| Compound | Symmetry | Case | Theory | Mean atomic volume [Å³/atom] |
|---|---|---|---|---|
| rhombohedral BiAlO3 | R3c | at a pressure of 10 GPa | PBE | 10.7 |